Simulation summary

| Crystal | Space group | System | Functional | Remark | Transition level above the bulk valence band (+1/0, at the core) [eV] | Transition level above the bulk valence band (+1/0, in the bulk) [eV] | Transition level above the bulk valence band (0/-1, in the bulk) [eV] |
|---|---|---|---|---|---|---|---|
| Si | Fd-3m | Ta on Si's site at the 30° Shockley partial, Burgers vector 1/6⟨112⟩, line along ⟨110⟩, glide plane (111), core structure: glide set, with its core atoms paired along the line, one defect per 15.4 Å of line | DFT-r2SCAN | not checked against measurements | 0.39 | 0.15 | 0.51 |